Within r2SCAN meta-GGA, Cu2Al3 [P-3m1] is found to have a plasma energy (a) of 6.4 eV and a plasma energy (c) of 5.8 eV.

FeIn2AlO6 [R3, #146] (T/K = 600) was studied in r2SCAN+U, where its cubic forces at classical thermal displacements percent of harmonic equals 20, its four phonon percent of heat carrying phonons scattering equals 8 and its tunnelling percent of conductivity equals 11.

Within HSE06 hybrid DFT, the Te 3d5/2 level in GeAs2Te4 [R-3m, #166] is found to have a binding energy from the valence band top of 569.49 eV.

Within r2SCAN+U, Y3Fe2Ga3O12 [Ia-3d, #230] (remark: without LO-TO splitting) is found to have a highest zone-center phonon of 738 cm⁻¹.

Cs2Sn(NH2)6 [P-3, #147] was studied in r2SCAN+rVV10 and r2SCAN, where its strongest infrared line equals 629 cm-1, its strongest infrared line's intensity equals 1203 km/mol, its total infrared intensity equals 4156 km/mol and its highest polar longitudinal frequency equals 3512 cm-1.

Free carriers (electrons) in KAlAs2O7 [P-1, #2] was studied in r2SCAN with spin–orbit coupling, where its Seebeck coefficient at 600 K (doping 1e+18 per cm³) equals -497 μV/K, its Seebeck coefficient at 600 K (doping 1e+19 per cm³) equals -301 μV/K and its Seebeck coefficient at 600 K (doping 1e+20 per cm³) equals -127 μV/K.

Within r2SCAN meta-GGA, AgZn2AlSe4 [I-42m, #121] is found to have a refractive indices for light polarised (across c) of 2.525 and a refractive indices for light polarised (along c) of 2.504.

monoclinic CuNb2O6 [P21/c] was studied in r2SCAN meta-GGA, where its rms displacement along one axis at 298 K (Cu) equals 0.082 Å, its rms displacement along one axis at 298 K (Nb) equals 0.064 Å and its rms displacement along one axis at 298 K (O) equals 0.081 Å.

Ca6GeO8 [Fm-3m] was studied in r2SCAN meta-GGA, where its strongest Raman line equals 535 cm-1, its strongest Raman line percent of area equals 62, its strongest Raman line efficiency equals 31 ×10⁻⁹ per cm per sr, its total Raman efficiency equals 50 ×10⁻⁹ per cm per sr and its mean electronic permittivity equals 3.37.

RbNa3Li12Si4O16 [I4/m, #87] was studied in r2SCAN meta-GGA, where its strongest infrared line equals 960 cm-1, its strongest infrared line's intensity equals 2487 km/mol, its total infrared intensity equals 17351 km/mol and its highest polar longitudinal frequency equals 1022 cm-1.

scheelite ZrGeO4 was studied in r2SCAN meta-GGA, where its rms displacement at 298 K (Zr, c) equals 0.053 Å, its rms displacement at 298 K (Zr, perpendicular to c) equals 0.055 Å, its rms displacement at 298 K (Ge, c) equals 0.063 Å, its rms displacement at 298 K (Ge, perpendicular to c) equals 0.052 Å, its rms displacement at 298 K (O, c) equals 0.070 Å and its rms displacement at 298 K (O, perpendicular to c) equals 0.070 Å.

AgPdO(PO4) [P-1, #2] was studied in r2SCAN meta-GGA (remark: may be too low, without LO-TO splitting), where its highest phonon frequency equals 1050 cm-1.